Calculated properties

r2SCAN+D3(BJ) gives v_S (q = 0) (next to 3 Ti) in TiMoS2Se2 [P3m1, #156] (24-atom cell) an electronic density of states near the Fermi level (within about 0.4 eV) of 0.219 states/eV per atom. DFT (PBE) gives Ta_Ti in C49 titanium disilicide [Cmcm, #63] (1 in 10) an electronic density of states near the Fermi level (within about 0.4 eV) of 0.301 states/eV per atom. DFT (PBE) gives C15 ZrW2 an electronic density of states near the Fermi level (within about 0.4 eV) of 0.493 states/eV per atom. revPBE predicts that AlFeCoNi [I4/mmm, #139] has an electronic density of states near the Fermi level (within about 0.4 eV) of 0.707 states/eV per atom, a spin polarisation near the Fermi level of -40.53 % and a maximum local spin moment of 2.807 Bohr magnetons. DFT-LDA predicts that Ga_Sn (3-fold site) in ordered SnSi1.5Ge1.5C [Cm, #8] (1 in 6) has an electronic density of states near the Fermi level (within about 0.4 eV) of 0.169 states/eV per atom. DFT (PBEsol) gives ordered Ga0.5Al0.5P0.25Sb0.75 [R3m, #160] an electronic density of states near the Fermi level (within about 0.4 eV) of 0.055 states/eV per atom. PBE+SOC predicts that Ru2Pt [R32, #155] has an electronic density of states near the Fermi level (within about 0.4 eV) of 1.125 states/eV per atom. TPSS predicts that NiCoO2 [R-3m, #166] has an electronic density of states near the Fermi level (within about 0.4 eV) of 0.463 states/eV per atom. r2SCAN+SOC predicts that Cl_C (site 2 of 3) in ZrTa4C5 [R-3m, #166] (1 in 20) has an electronic density of states near the Fermi level (within about 0.4 eV) of 0.284 states/eV per atom. r2SCAN meta-GGA predicts that TiMo3C2N2 [P-3m1] has an electronic density of states near the Fermi level (within about 0.4 eV) of 0.359 states/eV per atom. DFT (PBEsol) gives Ti2TaNi3Ge3 [Amm2, #38] an electronic density of states near the Fermi level (within about 0.4 eV) of 0.653 states/eV per atom. DFT (PBEsol) predicts that Cu2TlTe2 [I4/mmm, #139] has an electronic density of states near the Fermi level (within about 0.4 eV) of 0.350 states/eV per atom. DFT (PBEsol) gives Hf2Ti2CN [Pm] an electronic density of states near the Fermi level (within about 0.4 eV) of 0.561 states/eV per atom. DFT (PBEsol) gives As_Si (next to 4 Pd, 2 Pt and 2 Si) in PtPdSi2 [Pmc2_1, #26] (under +2.4% of biaxial strain in the (010) plane (on the ordered crystal's own axes), 6.25% As) an electronic density of states near the Fermi level (within about 0.4 eV) of 0.280 states/eV per atom. DFT (PBE) predicts that AgAuCu2In8 [P422, #89] has an electronic density of states near the Fermi level (within about 0.4 eV) of 0.358 states/eV per atom. DFT (PBEsol) predicts that Nb3W [Fm-3m, #225] has an electronic density of states near the Fermi level (within about 0.4 eV) of 1.038 states/eV per atom. LAK gives Fe2SnGe [P-6m2] an electronic density of states near the Fermi level (within about 0.4 eV) of 0.445 states/eV per atom, a spin polarisation near the Fermi level of -6.13 % and a maximum local spin moment of 2.577 Bohr magnetons. DFT-LDA predicts that SrSnP [P4/nmm] has an electronic density of states near the Fermi level (within about 0.4 eV) of 0.276 states/eV per atom. DFT (PBEsol) predicts that Al substituting for B (site 3 of 3) in hP12-WB2 [P63/mmc] (12.5% Al) has an electronic density of states near the Fermi level (within about 0.4 eV) of 0.400 states/eV per atom. r2SCAN meta-GGA gives v_Au (q = 0) (site 3 of 3) in Th3Au4 [R-3, #148] (28-atom cell) an electronic density of states near the Fermi level (within about 0.4 eV) of 0.923 states/eV per atom. GFN1-xTB (tight binding) gives a neutral Se vacancy (site 1 of 4) in NbMoS2Se2 [P3m1] (36-atom cell) an electronic density of states near the Fermi level (within about 0.4 eV) of 0.560 states/eV per atom. DFT (PBE) predicts that hcp Al [P63/mmc] (remark: doubtful) has an electronic density of states near the Fermi level (within about 0.4 eV) of 0.378 states/eV per atom. DFT-LDA predicts that Ni3Au2Cd3 [Pmmm, #47] has an electronic density of states near the Fermi level (within about 0.4 eV) of 0.610 states/eV per atom. r2SCAN meta-GGA gives HfMoCN [P3m1] an electronic density of states near the Fermi level (within about 0.4 eV) of 0.366 states/eV per atom. DFT-LDA predicts that Sn_Tl in Li5TlIn [R3m, #160] (1 in 4) has an electronic density of states near the Fermi level (within about 0.4 eV) of 0.305 states/eV per atom. DFT (PBEsol) gives Nb_Ta (8-fold site) in Mn5Si3-type pentatantalum trisilicide (1 in 20) an electronic density of states near the Fermi level (within about 0.4 eV) of 0.623 states/eV per atom. r2SCAN+SOC predicts that Au_Ag in fcc metallic silver (1 in 27) (remark: doubtful) has an electronic density of states near the Fermi level (within about 0.4 eV) of 0.308 states/eV per atom. DFT (PBE) predicts that Si3CGe2 [P3m1] has an electronic density of states near the Fermi level (within about 0.4 eV) of 0.130 states/eV per atom. DFT-LDA predicts that Ca_Ba in barium monogermanide [Cmcm, #63] (1 in 16) has an electronic density of states near the Fermi level (within about 0.4 eV) of 0.429 states/eV per atom. vdW-DF gives La_Sr in ordered Ba0.5Sr0.5Ga1.5Al0.5 [P3m1, #156] (1 in 4) an electronic density of states near the Fermi level (within about 0.4 eV) of 0.559 states/eV per atom. DFT (PBE) gives BaNb3O6 [R3m, #160] an electronic density of states near the Fermi level (within about 0.4 eV) of 0.398 states/eV per atom. DFT (PBE) gives Ti2NbC3 [Immm, #71] an electronic density of states near the Fermi level (within about 0.4 eV) of 0.270 states/eV per atom.